First-principles data

We ran r²SCAN on Al$_{6}$Ga$_{2}$Fe (I4/mmm, No. 139) and found that its v$_{F}$ (rms) is 7.84 10⁵ m/s, its a-axis plasma frequency is 7.11 eV, its b-axis plasma frequency is 7.11 eV and its c-axis plasma frequency is 3.84 eV.

When ReAl6 (Cmcm) is calculated with r²SCAN, the v$_{F}$ (rms) is 5.62 10⁵ m/s.

When orthorhombic nickel monogermanide is calculated with r²SCAN, the v$_{F}$ (rms) is 7.02 10⁵ m/s, the a-axis plasma frequency is 5.23 eV, the b-axis plasma frequency is 5.48 eV and the c-axis plasma frequency is 4.77 eV.

When GaTaRh$_{2}$ (I4/mmm, No. 139) is calculated with r²SCAN, the v$_{F}$ (rms) is 4.16 10⁵ m/s, the a-axis plasma frequency is 1.87 eV, the b-axis plasma frequency is 1.87 eV and the c-axis plasma frequency is 4.47 eV.